Within hybrid DFT (HSE06), F on O's site next to F on O's site in rutile TiO2 (space group P42/mnm) (charge 0, spin 1, about C2 symmetry, nucleus: Ti with 6 O at 1.87 to 2.03 Å, 2.87 Å from the atom with the most spin, mean of 2 alike) (remark: hardly checked against measurements for such a metal; much of the isotropic part may be the PAW potential's error; the orbital term is left out, and may be large) is found to have an isotropic HFCC of titanium-47 of 0.69 MHz.